Al(OH)₂(H₂O)-OAl(OH)₂(H₂O) in water, starting species, no attack yet on the dash-marked bond
functional: B3LYP-D4/C-PCM
Al(central)–O(leaving) bond length: 1.843 Å